Computed values

orthorhombic C6H2I2N2O [P212121] / r2SCAN+D3(BJ) / formation energy from the elements: 0.15 eV/atom
orthorhombic LiMgLa2Ir2Si4 [C222] / TM (remark: doubtful: it includes the strain energy of another functional's geometry) / formation energy from the elements: -0.75 eV/atom
monoclinic HfZrTiPtS8 [P2/m] / rev-vdW-DF2 / formation energy from the elements: -1.29 eV/atom
rhombohedral CuAuSn6 [R-3] / PBEsol / formation energy from the elements: -0.04 eV/atom